## Mg$_2$ScZn in P4mm
hybrid DFT (HSE06) results
remark: doubtful: it includes the strain energy of another functional's geometry
E$_{form}$: -0.1 eV/atom

## Ba2CaGeTe4 in P2/m
DFT (LDA) results
hole effective mass m$_h$* harmonically averaged over directions: 0.379 m₀

## MgPd$_2$In$_3$ in P6/mmm
DFT (r2SCAN) results
remark: without LO-TO splitting
maximum zone-center phonon frequency (no LO-TO splitting): 242 cm-1

## Ra$_2$SrCaBr$_8$ in C2/m
DFT (r2SCAN) results
V/N: 37 A^3/atom